First-principles data

| Crystal | Space group | Functional | Unscreened plasma energy of free electrons [eV] | Least unscreened plasma energy over polarisations [eV] | Lowest plasmon [eV] | Plasmonic quality −ε1/ε2 at 633 nm | Sunlight absorbed by an opaque piece [%] | Daylight through a 10 nm film [%] |
|---|---|---|---|---|---|---|---|---|
| SrAgAu₂Ga | I4̄m2, no. 119 | r²SCAN | 5.26 | 4.55 | 9.60 | 1.2 | 30 | 34 |